Calculated properties

| formula | symmetry | system | theory | remark | result | experiment |
|---|---|---|---|---|---|---|
| Au | Im-3m | (001) surface, 5.0 Å film | revPBE | doubtful: it includes the strain energy of another functional's geometry | surface energy γ 0.8 J m⁻² | Au (fcc, Fm-3m): mean surface energy = 1.4 J/m² (solid surface tension) |
| In4AlP5 | I-4 | - | PET-OMAD-S (machine-learned potential) | - | bulk elastic modulus 68 GPa | - |
| HfPtSe₂Te₂ | - | neutral Va_Te (next to 1 Hf and 2 Pt) in a sheet, 36-atom supercell | DFT-PBE | - | DOS near E_F (about ±0.4 eV) 0.229 states/eV per atom | - |
| wurtzite cadmium(II) oxide(112̄0) surface | - | 5.5 Å thick film | PBE+D3 | doubtful: it includes the strain energy of another functional's geometry | surface energy γ 1.0 J m⁻² | CdO (Fm-3m): mean surface energy = 0.5 J/m² (rough surface enthalpy from heat of dissolution of powder, heat of solution calorimetry) |
| GeSnPCl(112̄0) surface | R3m, no. 160 | 5.9 Å thick film | DFT-PBEsol | - | conduction band minimum below the vacuum level 4.5 eV | - |
| NbCr₃C₄ | C2/m, no. 12 | - | PET-OMat-S (machine-learned potential) | - | Hill shear modulus 120.7 GPa; polycrystalline Young's modulus (Hill) 303.3 GPa; Poisson's ratio from the Hill-averaged bulk and shear moduli 0.257; longitudinal sound velocity v_l (polycrystalline) 7.500 km/s; polycrystalline transverse sound velocity 4.290 km/s; Debye temperature (elastic) 672.4 K | - |
| Pt₂Ni₂Si₃Ge | I4mm, no. 107 | - | PET-OMat-S (machine-learned potential) | - | volume per atom 14 Å³/atom | - |
| hcp magnesium metal(0001) surface | P6₃/mmc, no. 194 | 15.5 Å thick film | EAM (force field) | - | surface energy γ 0.4 J m⁻² | Mg (P63/mmc): mean surface energy = 0.79 J/m² |